Simulation summary

Q: What does r2SCAN+rVV10 give for V3PtS3Se5 (No. 156)?
A: The calculated VBM–CBM gap is 0.00 eV.

Task: estimate the RS-DDH result for Li2SnPbBr6 (No. 6).
Answer: calculated VBM–CBM gap 4.06 eV

Task: estimate the MN12-SX result for Cd5STe4 (No. 160) (-0.8% uniaxial strain parallel to [1-100]).
Answer: calculated VBM–CBM gap 1.01 eV

Q: What does vdW-DF-cx give for Ni4Mg2In5Sn (No. 111)?
A: The calculated VBM–CBM gap is 0.00 eV.